Formula, System, Functional, Remark, Result
Hf diffusion along the Σ7 (21-30)[0001] symmetric tilt grain boundary in hcp Ru, -, PBEsol, the same calculation in r2SCAN missed its lab check, activation energy including any defect formation (along [4-510]) 5.23 eV
Ru at the [001] Σ17 (410) symmetric tilt GB in fcc Cu, "Cu-site substitution, solute areal density 1.26 nm⁻²", LDA + Landauer transport, the same calculation in r2SCAN missed its lab check on pure metals' clean boundaries; what a magnetic solute adds depends strongly on the functional; the functionals differ on the solute's moment; may not be converged; its magnetic state is unsure, specific resistance of one spin channel alone (spin up) 0.602 fΩ m²; specific resistance of one spin channel alone (spin down) 0.602 fΩ m²
gaseous Hf(C2H5)2F2, -, ωB97X-D3(BJ), -, dipole moment 1.62 D
the reaction chd* → cyclo[CH2CHCHCHCHCH]* + H* on Mo(110) precovered with 1.8 CH2CHCHCH2 per nm², "1.12 nm² cell, chd: 1,3-cyclohexadiene", RPBE//rev-vdW-DF2, the layer has a lower arrangement that the search missed, "activation barrier from the adsorbed reactant 0.24 eV; energy of the transition state less that on the clean surface, both relative to the gas 0.36 eV"